| Formula | Symmetry | Method | Remark | Highest-frequency Γ mode without LO–TO splitting [cm-1] |
|---|---|---|---|---|
| Pb2Cd2SnSe5 | C2/m, monoclinic | MACE-MPA-0 (machine-learned potential) | without LO-TO splitting | 146 |
| SrPb3Po4 | Pm-3m | vdW-DF-C09 | without LO-TO splitting | 130 |
| In2S2Se | R-3m, rhombohedral | r2SCAN+D3(BJ) | without LO-TO splitting | 290 |
| InHfZr2N4 | P2/m, monoclinic | HSE06 | without LO-TO splitting | 582 |